DFT results

formula  space group  system  method  remark  result
AuCu2Zn  I4/mmm  (100) surface, 5.6 Å film  r²SCAN+SOC  -  calculated band gap 0.0 eV
Al$_{6}$B$_{2}$N$_{2}$As$_{5}$P  #1  -  DFT (PBEsol)  doubtful: it relaxed to a cell whose proportions differ from the given one's by over 8%  formation energy -0.3 eV per atom
InScO$_{3}$ (11$\bar{2}$0)  #160  film 5.1 angstroms in thickness  DFT (PBEsol)  -  surface energy 1.3 J/m²
SrTlO$_{2}$Br  #11  -  DFT (PBEsol)  -  shear modulus (Hill average) 12.43 GPa; Young's modulus (Hill average) 33.72 GPa; Poisson's ratio (Hill average) 0.357; longitudinal speed of sound in a polycrystal 3.188 km/s; transverse speed of sound in a polycrystal 1.504 km/s
Ti$_{3}$AsSe$_{3}$ (0001)  #176  film 7.0 angstroms in thickness  DFT (PBEsol)  -  ionization energy 4.5 eV
MnRh$_{2}$Ga  #123  substitutional Li on the Ga site (LiGa), 1 in every 8 substituted  r2SCAN meta-GGA  -  density of states within about 0.4 eV of the Fermi level 0.538 states/eV per atom; spin polarisation near the Fermi level 44.11 %; net spin moment of the cell 34.9 μB; largest spin moment on one atom 3.903 μB
manganese aluminum boride MAB phase  -  substitutional N on the B site (NB), 1 in every 10 substituted  PBEsol+DMFT  -  largest lasting moment of a d shell in the paramagnet 1.554 μB; largest instantaneous moment of a d shell 2.448 μB
MgPb$_{6}$S$_{7}$ (0 0 1)  #12  film 9.1 angstroms in thickness  DFT (PBEsol)  -  electron affinity 3.4 eV
Rh$_{3}$Ga$_{2}$Al$_{2}$ (0001)  #166  film 20.2 angstroms in thickness  GAM  -  work function 4.4 eV
YMn2PN (100)  Cmcm, No. 63  3.6 Å film  r2SCAN meta-GGA  -  magnetic moment 1.8 μB per atom
ScCoP (0 1 0)  #62  film 9.3 angstroms in thickness  DFT-LDA  -  work function 4.1 eV
La$_{2}$Ag$_{4}$InGa$_{3}$  #115  neutral Ga vacancy defect (VGa) (4-fold site), supercell of 30 atoms  r2SCAN meta-GGA  -  density of states within about 0.4 eV of the Fermi level 0.598 states/eV per atom
boron trioxide-II (0 1 0)  -  film 6.9 angstroms in thickness  DFT (PBEsol)  -  mean distance to the nearest neighbour 1.396 Å; distance between the film's outermost nuclei 5.629 Å; shortest distance between two atoms 1.337 Å
Ca$_{4}$Mg  #87  -  DFT (PBEsol)  -  calculated band gap 0.0 eV
Sb$_{3}$Se$_{4}$  #166  substitutional S on the Se site (SSe) (3-fold site), 1 in every 16 substituted  r²SCAN+D3(BJ)  -  density of states within about 0.4 eV of the Fermi level 0.390 states/eV per atom
Pt$_{4}$NiCu$_{4}$ (0 0 1)  #139  film 7.3 angstroms in thickness  DFT-LDA  -  density of states within about 0.2 eV of the Fermi level 1.083 states/eV per atom
Hf$_{3}$GaN$_{2}$  #194  substitutional P on the N site (PN), 1 in every 16 substituted  r²SCAN+SOC  doubtful: it includes the strain energy of another functional's geometry  substitution energy 3.0 eV
Sc$_{6}$ZrS$_{8}$  #225  neutral antisite Zr on the Sc sublattice (ZrSc), supercell of 30 atoms  r²SCAN+SOC  -  density of states within about 0.4 eV of the Fermi level 0.487 states/eV per atom
TaNb$_{7}$N$_{5}$  #38  neutral H at an interstitial site ($\mathrm{H_{i}}$), supercell of 26 atoms  HSE06 hybrid DFT  -  density of states within about 0.4 eV of the Fermi level 0.435 states/eV per atom
Ba$_{3}$Ca  #12  substitutional Sr on the Ca site (SrCa), 1 in every 8 substituted  HSE06 hybrid DFT  -  density of states within about 0.4 eV of the Fermi level 1.429 states/eV per atom
HgGeSe (1 0 0)  #31  film 9.7 angstroms in thickness  r2SCAN meta-GGA  -  ionization energy 5.2 eV
Sn$_{12}$GeSiO$_{16}$  #156  neutral Li at an interstitial site ($\mathrm{Li_{i}}$), supercell of 30 atoms  HSE06 hybrid DFT  -  calculated widest gap near the Fermi level 2.217 eV; calculated gap between filled and empty levels 0.000 eV
YAl$_{2}$InN$_{4}$  #10  -  DFT (PBEsol)  -  formation energy -1.0 eV per atom
Sr$_{2}$Au (0 0 1)  #58  film 11.2 angstroms in thickness  MS-PBEl  doubtful: it includes the strain energy of another functional's geometry  surface energy 0.5 J/m²